First-principles data

## triclinic C2H8Br3CuNO(011) surface in #2, 2 H termination above 2 H and C, from the bulk band edges
HSE06 results
ionization energy: 6.4 eV